DFT results

* cubic MgNiIrSn (F-43m, no. 216): DFT (r2SCAN) Ni 3d orbital occupancy per atom 9.1, centre of gravity of the occupied Ni 3d states with respect to the Fermi energy -1.84 eV, Ir 5d orbital occupancy per atom 8.5, centre of gravity of the occupied Ir 5d states with respect to the Fermi energy -2.97 eV, Sn 5s orbital occupancy per atom 1.4, centre of gravity of the occupied Sn 5s states with respect to the Fermi energy -8.98 eV
* CaMg14VO16 (P4/mmm): r2SCAN+U shifted to the HSE06 gap ordinary index no at 589 nm (E ⊥ c) 1.76, index of refraction along c at a wavelength of 589 nm 1.78
* Y6As5Te (C2/m): r2SCAN+rVV10 Fermi-level DOS including spin-orbit effects 0.17 per eV per atom
* orthorhombic CaCo6Ga6 (Immm, no. 71): DFT (r2SCAN) Ca 3d partial density of states at the Fermi level per eV per Ca atom 0.24, Co 3d partial density of states at the Fermi level per eV per Co atom 0.56, Ga 4s partial density of states at the Fermi level per eV per Ga atom 0.029, Ga 4p partial density of states at the Fermi level per eV per Ga atom 0.24
* Ni6ZnGe (P-6m2): DFT (r2SCAN) elastic modulus c11 317 GPa, elastic modulus c12 157 GPa, elastic modulus c13 125 GPa, elastic modulus c33 364 GPa, elastic modulus c44 62.7 GPa
* orthorhombic Fr2NpO3 (Cmc2_1, no. 36): r2SCAN+rVV10 magnitude of the Np spin magnetic moment with spin-orbit coupling 2.17 μ_B
* monoclinic K2LaPrO4 (P2/m, no. 10): DFT (r2SCAN) minimum Pr–O interatomic distance 2.44 angstrom, minimum La–O interatomic distance 2.45 angstrom, minimum K–O interatomic distance 2.85 angstrom
* orthorhombic CaAu2GeSe4 (I222, no. 23): r2SCAN+rVV10 electron effective mass along the b axis 0.35 m₀, me* along a 0.43 m₀, electron m* (∥ c) 0.60 m₀
* NH4Li(H2PO4)2 (P21/c): r2SCAN+rVV10 shifted to the HSE06 gap index of refraction along c at a wavelength of 589 nm 1.52, RI at 589 nm (along b) 1.53, refractive index along a* (λ = 589 nm) 1.55
* orthorhombic BaAuGe2 (Cmcm, no. 63): DFT (r2SCAN) elastic modulus c11 145 GPa, elastic modulus c12 18.6 GPa, elastic modulus c13 47.4 GPa, elastic modulus c22 66.9 GPa, elastic modulus c23 30.3 GPa, elastic modulus c33 89.5 GPa
* orthorhombic Cs2SnP2 (Ibam, no. 72): r2SCAN+rVV10 shifted to the HSE06 gap calculated absorption onset relative to the band gap 0.36 eV, direct absorption edge (α = 10 μm⁻¹) 3.19 eV, linear absorption coefficient (direct transitions, 589 nm) 0.00 per μm, photovoltaic efficiency limit of a 0.5 μm film from direct optical transitions 11.0 %
* Fe2CoPd3 (Cmmm): DFT (r2SCAN) net magnetic moment μ 1.59 μ_B/atom